{"compound": "TiVMo4", "space_group": "C2/m", "method": "r2SCAN", "elastic tensor component C44 [GPa]": 75.7, "elastic tensor component C55 [GPa]": 91.0, "elastic tensor component C66 [GPa]": 73.4, "elastic tensor component C15 [GPa]": 20.5, "elastic tensor component C25 [GPa]": 1.1, "elastic tensor component C35 [GPa]": -30.2}
{"compound": "Zr2Ti5NbCo2", "space_group": "P4/mbm", "method": "r2SCAN", "number of electrons in occupied 4d states per Zr atom": 3.2, "DOS-weighted average of E − E_F over occupied Zr 4d states [eV]": -1.46, "number of electrons in occupied 3d states per Ti atom": 2.9, "DOS-weighted average of E − E_F over occupied Ti 3d states [eV]": -1.54, "number of electrons in occupied 4d states per Nb atom": 4.6, "DOS-weighted average of E − E_F over occupied Nb 4d states [eV]": -1.45}
{"compound": "LaCrB4", "space_group": "Pbam", "method": "r2SCAN", "number of electrons in occupied 2p states per B atom": 2.5, "DOS-weighted average of E − E_F over occupied B 2p states [eV]": -4.00}
{"compound": "TiTe3", "space_group": "P21/m", "method": "r2SCAN+rVV10", "shear modulus [GPa]": 16.4, "elastic modulus (E) [GPa]": 42.6, "Poisson's ratio σ": 0.30, "mass density [g/cm^3]": 6.56, "bulk modulus under hydrostatic loading [GPa]": 33.2, "A^U": 3.7}